Calculated properties

- LiAg₃Ir₂O₆ (space group C2/m, No. 12): r2SCAN rms displacement of Li along the a axis at 298 K 0.127 Å, root-mean-square displacement of lithium atoms along b at 298 K 0.126 Å, root-mean-square displacement of lithium along the c axis at 298 K 0.175 Å, rms displacement of Ag along the a axis at 298 K 0.116 Å, root-mean-square displacement of silver atoms along b at 298 K 0.115 Å, root-mean-square displacement of silver along the c axis at 298 K 0.088 Å
- K₂S₂O₅ (space group P2₁/m, No. 11): r2SCAN rms displacement of K along the a axis at 298 K 0.147 Å, root-mean-square displacement of potassium atoms along b at 298 K 0.143 Å, root-mean-square displacement of potassium along the c axis at 298 K 0.163 Å, rms displacement of S along the a axis at 298 K 0.129 Å, root-mean-square displacement of sulfur atoms along b at 298 K 0.142 Å, root-mean-square displacement of sulfur along the c axis at 298 K 0.145 Å
- GaCrSbO₆ (space group P4₂nm, No. 102): r2SCAN+U root-mean-square displacement of gallium along the c axis at 298 K 0.053 Å, √⟨u_⊥c²⟩ of Ga at 298 K 0.064 Å, root-mean-square displacement of chromium along the c axis at 298 K 0.048 Å, √⟨u_⊥c²⟩ of Cr at 298 K 0.056 Å, root-mean-square displacement of antimony along the c axis at 298 K 0.047 Å, √⟨u_⊥c²⟩ of Sb at 298 K 0.053 Å
- La₂NiPtO₆ (space group P2₁/c, No. 14): r2SCAN+U rms displacement of La along the a axis at 298 K 0.074 Å, root-mean-square displacement of lanthanum atoms along b at 298 K 0.075 Å, root-mean-square displacement of lanthanum along the c axis at 298 K 0.072 Å, rms displacement of Ni along the a axis at 298 K 0.068 Å, root-mean-square displacement of nickel atoms along b at 298 K 0.068 Å, root-mean-square displacement of nickel along the c axis at 298 K 0.065 Å
- chalcopyrite CuFeS₂: r2SCAN root-mean-square displacement of copper along the c axis at 298 K 0.122 Å, √⟨u_⊥c²⟩ of Cu at 298 K 0.122 Å, root-mean-square displacement of iron along the c axis at 298 K 0.099 Å, √⟨u_⊥c²⟩ of Fe at 298 K 0.099 Å, root-mean-square displacement of sulfur along the c axis at 298 K 0.101 Å, √⟨u_⊥c²⟩ of S at 298 K 0.099 Å
- Y₂NBr₂Cl (space group C2/m, No. 12): r2SCAN+rVV10 rms displacement of Y along the a axis at 298 K 0.101 Å, root-mean-square displacement of yttrium atoms along b at 298 K 0.081 Å, root-mean-square displacement of yttrium along the c axis at 298 K 0.093 Å, rms displacement of N along the a axis at 298 K 0.104 Å, root-mean-square displacement of nitrogen atoms along b at 298 K 0.088 Å, root-mean-square displacement of nitrogen along the c axis at 298 K 0.093 Å
- CuInSeS (space group Cc, No. 9): r2SCAN rms displacement of Cu along the a axis at 298 K 0.137 Å, root-mean-square displacement of copper atoms along b at 298 K 0.136 Å, root-mean-square displacement of copper along the c axis at 298 K 0.128 Å, rms displacement of In along the a axis at 298 K 0.110 Å, root-mean-square displacement of indium atoms along b at 298 K 0.107 Å, root-mean-square displacement of indium along the c axis at 298 K 0.108 Å
- Na4BiIn3S8 (space group R-3m): r2SCAN root-mean-square displacement of sodium along the c axis at 298 K 0.127 Å, √⟨u_⊥c²⟩ of Na at 298 K 0.139 Å, root-mean-square displacement of bismuth along the c axis at 298 K 0.102 Å, √⟨u_⊥c²⟩ of Bi at 298 K 0.086 Å, root-mean-square displacement of indium along the c axis at 298 K 0.109 Å, √⟨u_⊥c²⟩ of In at 298 K 0.091 Å
- ordered Cd₀.₅Zn₀.₅SiP₂ (space group I4̄, No. 82): r2SCAN root-mean-square displacement of cadmium along the c axis at 298 K 0.105 Å, √⟨u_⊥c²⟩ of Cd at 298 K 0.098 Å, root-mean-square displacement of zinc along the c axis at 298 K 0.100 Å, √⟨u_⊥c²⟩ of Zn at 298 K 0.097 Å, root-mean-square displacement of silicon along the c axis at 298 K 0.077 Å, √⟨u_⊥c²⟩ of Si at 298 K 0.079 Å
- Mg7NiSi4O16 (space group P-1): r2SCAN+U rms displacement of Mg along the a axis at 298 K 0.070 Å, root-mean-square displacement of magnesium atoms along b at 298 K 0.071 Å, root-mean-square displacement of magnesium along the c axis at 298 K 0.073 Å, rms displacement of Ni along the a axis at 298 K 0.061 Å, root-mean-square displacement of nickel atoms along b at 298 K 0.063 Å, root-mean-square displacement of nickel along the c axis at 298 K 0.071 Å
- tetragonal Nb₃Si: r2SCAN root-mean-square displacement of niobium along the c axis at 298 K 0.063 Å, √⟨u_⊥c²⟩ of Nb at 298 K 0.065 Å, root-mean-square displacement of silicon along the c axis at 298 K 0.065 Å, √⟨u_⊥c²⟩ of Si at 298 K 0.068 Å
- CoF2 (space group P42/mnm): r2SCAN+U root-mean-square displacement of cobalt along the c axis at 298 K 0.071 Å, √⟨u_⊥c²⟩ of Co at 298 K 0.087 Å, root-mean-square displacement of fluorine along the c axis at 298 K 0.089 Å, √⟨u_⊥c²⟩ of F at 298 K 0.117 Å
- Na4VO4(OH) (space group Pnma): r2SCAN rms displacement of Na along the a axis at 298 K 0.135 Å, root-mean-square displacement of sodium atoms along b at 298 K 0.134 Å, root-mean-square displacement of sodium along the c axis at 298 K 0.133 Å, rms displacement of V along the a axis at 298 K 0.098 Å, root-mean-square displacement of vanadium atoms along b at 298 K 0.081 Å, root-mean-square displacement of vanadium along the c axis at 298 K 0.085 Å
- AgMnSnSe₄ (space group Imma, No. 74): r2SCAN rms displacement of Sn along the a axis at 298 K 0.129 Å, root-mean-square displacement of tin atoms along b at 298 K 0.111 Å, root-mean-square displacement of tin along the c axis at 298 K 0.113 Å, rms displacement of Se along the a axis at 298 K 0.118 Å, root-mean-square displacement of selenium atoms along b at 298 K 0.113 Å, root-mean-square displacement of selenium along the c axis at 298 K 0.114 Å
- ordered AgGa₀.₅Al₀.₅S₂ (space group I4̄, No. 82): r2SCAN root-mean-square displacement of sulfur along the c axis at 298 K 0.119 Å, √⟨u_⊥c²⟩ of S at 298 K 0.108 Å
- Ba2Cu2GaF12 (space group P-1): r2SCAN rms displacement of Ga along the a axis at 298 K 0.078 Å, root-mean-square displacement of gallium atoms along b at 298 K 0.082 Å, root-mean-square displacement of gallium along the c axis at 298 K 0.084 Å, rms displacement of F along the a axis at 298 K 0.116 Å, root-mean-square displacement of fluorine atoms along b at 298 K 0.111 Å, root-mean-square displacement of fluorine along the c axis at 298 K 0.110 Å
- Ag₂NiCr₃Se₈ (space group R3̄m, No. 166): r2SCAN root-mean-square displacement of silver along the c axis at 298 K 0.112 Å, √⟨u_⊥c²⟩ of Ag at 298 K 0.120 Å, root-mean-square displacement of nickel along the c axis at 298 K 0.094 Å, √⟨u_⊥c²⟩ of Ni at 298 K 0.092 Å, root-mean-square displacement of chromium along the c axis at 298 K 0.101 Å, √⟨u_⊥c²⟩ of Cr at 298 K 0.098 Å
- NaFeF3 (space group Cmcm): r2SCAN+U rms displacement of F along the a axis at 298 K 0.108 Å, root-mean-square displacement of fluorine atoms along b at 298 K 0.110 Å, root-mean-square displacement of fluorine along the c axis at 298 K 0.117 Å
- Rb₂NaCoF₆ (space group Immm, No. 71): r2SCAN+U rms displacement of Co along the a axis at 298 K 0.088 Å, root-mean-square displacement of cobalt atoms along b at 298 K 0.085 Å, root-mean-square displacement of cobalt along the c axis at 298 K 0.084 Å, rms displacement of F along the a axis at 298 K 0.129 Å, root-mean-square displacement of fluorine atoms along b at 298 K 0.128 Å, root-mean-square displacement of fluorine along the c axis at 298 K 0.122 Å
- Mg₂MnAl₃S₈ (space group R3̄m, No. 166): r2SCAN root-mean-square displacement of magnesium along the c axis at 298 K 0.098 Å, √⟨u_⊥c²⟩ of Mg at 298 K 0.096 Å, root-mean-square displacement of manganese along the c axis at 298 K 0.087 Å, √⟨u_⊥c²⟩ of Mn at 298 K 0.092 Å, root-mean-square displacement of aluminum along the c axis at 298 K 0.099 Å, √⟨u_⊥c²⟩ of Al at 298 K 0.094 Å
- K₂Na₄Be₂O₅ (space group P4₂/mnm, No. 136): r2SCAN root-mean-square displacement of oxygen along the c axis at 298 K 0.095 Å, √⟨u_⊥c²⟩ of O at 298 K 0.107 Å
- Ba₇Br₂Cl₁₂ (space group P6̄, No. 174): r2SCAN+rVV10 root-mean-square displacement of barium along the c axis at 298 K 0.129 Å, √⟨u_⊥c²⟩ of Ba at 298 K 0.125 Å, root-mean-square displacement of bromine along the c axis at 298 K 0.208 Å, √⟨u_⊥c²⟩ of Br at 298 K 0.180 Å, root-mean-square displacement of chlorine along the c axis at 298 K 0.133 Å, √⟨u_⊥c²⟩ of Cl at 298 K 0.131 Å
- ordered Ge₀.₂₅Si₀.₇₅O₂ (space group P3₂21, No. 154): r2SCAN root-mean-square displacement of germanium along the c axis at 298 K 0.071 Å, √⟨u_⊥c²⟩ of Ge at 298 K 0.079 Å, root-mean-square displacement of silicon along the c axis at 298 K 0.072 Å, √⟨u_⊥c²⟩ of Si at 298 K 0.078 Å, root-mean-square displacement of oxygen along the c axis at 298 K 0.101 Å, √⟨u_⊥c²⟩ of O at 298 K 0.106 Å
- TlSn₂Cl₅ (space group I4/mcm, No. 140): r2SCAN+rVV10 root-mean-square displacement of thallium along the c axis at 298 K 0.167 Å, √⟨u_⊥c²⟩ of Tl at 298 K 0.194 Å, root-mean-square displacement of tin along the c axis at 298 K 0.166 Å, √⟨u_⊥c²⟩ of Sn at 298 K 0.194 Å, root-mean-square displacement of chlorine along the c axis at 298 K 0.154 Å, √⟨u_⊥c²⟩ of Cl at 298 K 0.161 Å